{"compound": "RbCuF₆", "space_group": "R3̄m", "method": "DFT-LDA", "remark": "doubtful", "CBM effective mass [m_e]": 3.42}
{"compound": "Mg₂Ge₂P₃As", "space_group": "C2", "method": "MN15-L", "CBM effective mass [m_e]": 0.35}
{"compound": "y-yttrium pyrosilicate", "system": "(001) plane strained biaxially by -1%", "method": "GGA-PBEsol", "CBM effective mass [m_e]": 0.47}
{"compound": "double perovskite LiBa₂O₆I", "method": "BEEF-vdW", "CBM effective mass [m_e]": 0.60}
{"compound": "SrPbZn₂O₂S₂", "space_group": "P3m1", "method": "r²SCAN+rVV10", "CBM effective mass [m_e]": 0.30}
{"compound": "TiSnPtS6", "space_group": "P3m1", "method": "r²SCAN+rVV10", "CBM effective mass [m_e]": 0.94}
{"compound": "AsH4Br", "space_group": "P4/nmm", "system": "on the lattice of PH4Br", "method": "HSE06+D3", "CBM effective mass [m_e]": 0.50}
{"compound": "C2H6Hg2O6S2", "space_group": "C2/c", "system": "at 3 GPa", "method": "HSEsol+SOC", "CBM effective mass [m_e]": 0.66}